Ag6Ti2Li7 (space group No. 139) | GGA-PBEsol | magnetization M: 0.00 μ_B/atom